compound & space group & system & method & remark & result \\
\hline
TiAgCu$_4$ & No. 216 & - & LDA & - & electronic density of states near the Fermi level (within about 0.2 eV) 0.695 states/eV per atom \\
HfMg & No. 129 & on the lattice of HfCd & optPBE-vdW & doubtful & Fermi-surface average of v$_F$ 3.992 10⁵ m/s \\
CaPbSe$_2$ & No. 166 & - & WC & doubtful: it includes the strain energy of another functional's geometry & heat of formation -1.27 eV/atom \\
K$_2$Mg$_2$PAs & No. 99 & - & HSE06 & - & average electron effective mass 0.19 m0 \\